First-principles data

When BaKPS4 [Pnma] is calculated with r2SCAN+rVV10, the average on-site IFC (K) is 19 N/m, the average on-site IFC (Ba) is 77 N/m, the average on-site IFC (P) is 384 N/m and the average on-site IFC (S) is 137 N/m.